Formula, Symmetry, Functional, Result
AlZnYCa, "P4mm, No. 99", DFT-r2SCAN, "electrons per atom (filled shells, Y 4d) 2.4; band centre from the Fermi level (filled shells, Y 4d) -1.82 eV; electrons per atom (filled shells, Zn 3d) 10; band centre from the Fermi level (filled shells, Zn 3d) -7.21 eV; electrons per atom (filled shells, Al 3p) 2.7; band centre from the Fermi level (filled shells, Al 3p) -1.66 eV"
PdNi₂Mo, "Pmmm, No. 47", DFT-r2SCAN, resistivity times mean free path along worst axis 10.3 ×10⁻¹⁶ Ω m²
Nb2MoSe6, C2/m, r2SCAN+rVV10, colour CIELAB (L*) 69; colour CIELAB (a*) -2; colour CIELAB (b*) 6; colour CIELAB (C*) 6
MgMn₂P₂O₈F₂, "P1, No. 1", r2SCAN+U, effective density of valence states at 300 K 1.3e+20 per cm³; distance to the next valence band of its spin 0.51 eV; distance to the valence top of the other spin 0.86 eV